DFT results

[r2SCAN] Co2SbTe3 in Pm: states at the Fermi level = 0.31 per eV per atom